DD-r2SCANH predicts that MgS₃Se₂Zn₄ in I4̄m2 has a calculated bandgap of 3.7 eV. optB88-vdW predicts that B₂Ni₂PdRu in Fmm2 (-2.4% biaxial strain in the (010) plane, other dimensions held) (remark: doubtful: the average over energy may be far from the value at the Fermi level itself, and can even change the other way) has an electronic DOS in a window of about ±0.2 eV centered on the Fermi energy of 0.446 states/eV per atom. r2SCAN predicts that AgAsLi₂Te₄ in I4̄2m has a ΔE_f of -0.4 eV atom⁻¹. PBEsol gives Ba₃Ni₂O₆ in I4/mmm (-1.6% biaxial strain in the (100) plane) a magnetic moment of 0.1 Bohr magnetons per atom. HSE06 predicts that Al₂As₃Ga₂P in P3m1 (+2% uniaxial strain along [0001], other dimensions held) has a calculated smallest valence-to-conduction band gap at the same k-point of 1.784 eV, a directionally averaged hole effective mass (harmonic mean) of 0.223 m0, a strain-induced change in total energy of 4.500 meV/atom and a stress along the uniaxial loading direction (positive for tension) of 3.183 GPa. MACE-MPA-0 (machine-learned potential) predicts that AgCuN₄Sb₂ in I4̄ has a ΔE_f of 0.6 eV atom⁻¹. rVV10 predicts that chloroform in P6₃ (at 3 GPa) has an atomic volume of 17 Å³/atom. PBEsol gives Ag₃Al₅ in Cm (-1% biaxial strain in the (001) plane) an atomic volume of 16 Å³/atom.